| crystal | space group | case | theory | remark | result |
|---|---|---|---|---|---|
| RuNiIr6 | Cmmm, No. 65 | +2.4% isotropic strain within the (001) plane | r²SCAN | - | energy relative to the unstrained cell 33.74 meV/atom; mean in-plane stress, positive in tension 15.77 GPa |
| Mn4Pd4Fe | C2/m, No. 12 | - | r²SCAN | not the ground state; doubtful: it relaxed to a cell whose proportions differ from the given one's by over 8% | volume 15.0 Å³/atom |